1. W at the Σ7 (321)[-111] symmetric tilt grain boundary in fcc Ir, substituting for Ir, 1.21 solute atoms per nm²: r2SCAN + Landauer transport (remark: this method missed its lab check on pure metals' clean boundaries; the solute hardly binds there; the solute's site lies off the boundary plane; may not be converged) excess specific resistance relative to the clean boundary 0.071 fΩ m², RA product 0.826 fΩ m², mean probability of electron backscattering at the interface 62.3 %, G/A (Landauer) 0.7545 ×10¹⁵ S/m²
2. B at the symmetric Σ5 (310)[001] tilt GB in W (bcc), interstitial, 1.26 solute atoms per nm²: PBEsol + Landauer transport (remark: the same calculation in r2SCAN missed its lab check on pure metals' clean boundaries; may not be converged) excess specific resistance relative to the clean boundary -0.010 fΩ m², RA product 1.02 fΩ m², mean probability of electron backscattering at the interface 49.3 %, G/A (Landauer) 0.4825 ×10¹⁵ S/m²
3. fcc Cu Σ27 (115)[1-10] STGB with Ta, substituting for Cu, 3.01 solute atoms per nm²: PBEsol + Landauer transport (remark: the same calculation in r2SCAN missed its lab check on pure metals' clean boundaries; may depend on the cell's size; may not be converged) excess specific resistance relative to the clean boundary 0.335 fΩ m², RA product 0.457 fΩ m², mean probability of electron backscattering at the interface 34.1 %, G/A (Landauer) 0.7464 ×10¹⁵ S/m²